Calculated properties

Task: estimate the PET-OMat-S (machine-learned potential) result for PtNiCo8Ir4 in C2.
Answer: incompressibility 150 GPa

Task: estimate the DFT (PBEsol) result for Ga5AlCu2La2 in Amm2.
Answer: incompressibility 88 GPa

Q: What does r2SCAN meta-GGA give for AlMg2NaSe2S2 in Fmm2?
A: The incompressibility is 46 GPa.

Task: estimate the vdW-DF-cx result for KRbH2I4 in I422.
Answer: incompressibility 12 GPa

Q: What does DFT (PBEsol) give for Hf2Zr2CN in Cmmm?
A: The incompressibility is 187 GPa.

Q: What does DFT (PBEsol) give for NiBaSi in Cmce?
A: The incompressibility is 61 GPa.

Q: What does MACE-MPA-0 (machine-learned potential) give for Nb10CuRh in C2/m?
A: The incompressibility is 185 GPa.

Task: estimate the PET-OMat-S (machine-learned potential) result for In4AlGa5As8Bi2 in C2.
Answer: incompressibility 48 GPa

Task: estimate the r2SCAN meta-GGA result for Fe4Nb3ZrP4 in Pm.
Answer: incompressibility 250 GPa

Task: estimate the DFT (PBEsol) result for Al3CoTi2 in P63/mmc.
Answer: incompressibility 139 GPa

Task: estimate the MACE-MPA-0 (machine-learned potential) result for In2ScN3 in P-3m1.
Answer: incompressibility 163 GPa

Task: estimate the DFT (PBEsol) result for InAg2Se2S in Cc.
Answer: incompressibility 59 GPa

Q: What does SevenNet-l3i5 (machine-learned potential) give for Co2Zr2Sc3 in C2/m?
A: The incompressibility is 70 GPa.

Q: What does PET-OMat-S (machine-learned potential) give for Ru5Ni in R32?
A: The incompressibility is 280 GPa.

Q: What does PET-OMat-S (machine-learned potential) give for In2Ag6Au in C2/m?
A: The incompressibility is 86 GPa.

Task: estimate the PET-OMAD-S (machine-learned potential) result for V3TiN in P4/mmm.
Answer: incompressibility 199 GPa